Calculated properties

Task: estimate the LDA result for Ge2InGaTe5 [P3m1] ((0001) plane strained biaxially by +2%, remaining dimensions unchanged) (remark: doubtful: the k-mesh, or the interpolation on it, may be too coarse).
Answer: density of states within about 0.2 eV of the Fermi level 0.332 states/eV per atom